Simulation summary

According to r2SCAN+rVV10, the reaction MoF6 → MoF5* + F* on Co (0001), bare (A = 0.84 nm² per cell) has a QTAIM charge of the reacting Co atom at the transition state of 0.05 e, a QTAIM charge of the reacting Mo atom at the transition state of 2.40 e and a QTAIM charge of the reacting F atom at the transition state of -0.72 e.